{"compound": "MnFeSi", "space_group": "P6₃/mmc", "method": "MACE-MPA-0 (machine-learned potential)", "second-order elastic constant C44 [GPa]": 37.36}
{"compound": "scandium arsenate (ScAsO₄)", "space_group": "I4̄", "method": "SevenNet-l3i5 (machine-learned potential)", "second-order elastic constant C44 [GPa]": 12.71, "Voigt-Reuss-Hill Poisson ratio ν_VRH": 0.253, "isotropic aggregate V_P [km s⁻¹]": 4.129, "transverse elastic wave velocity in the polycrystal [km s⁻¹]": 2.376, "Debye temperature Θ_D from the average sound velocity [K]": 271.3}